{"compound": "pristine α-Al2O3(0001)", "system": "surface Al atom (bonded to 5 O; 1.5 Å below the adsorbate-free surface's top heavy atom; one of 2 alike) beside reacted WCl6 (split into Cl5OW (with O from the slab, on Al) and Cl (on Al)), coverage 0.73 per nm²", "method": "r2SCAN on r2SCAN+rVV10 geometries", "remark": "other products may be lower", "Bader effective charge of aluminum in the ground state [e]": 2.50, "QTAIM charge of Al in the presence of the core hole, including the hole's charge [e]": 2.95, "highest minus lowest initial-state Al 2p3/2 core-level shift (CLS) among like atoms [eV]": 0.17}
{"compound": "bare Al(111)", "system": "surface Al atom (bonded to 6 Al, and to N of the adsorbate; 0.6 Å above the adsorbate-free surface's top heavy atom; one of 2 alike) beside intact adsorbed Sn(NMe2)4, coverage 0.91 per nm²", "method": "r2SCAN on r2SCAN+rVV10 geometries", "remark": "partly dissociated, with a bond stretched by over 18%; at best metastable, as a reacted form is lower", "Bader effective charge of aluminum in the ground state [e]": 0.84, "QTAIM charge of Al in the presence of the core hole, including the hole's charge [e]": -0.33}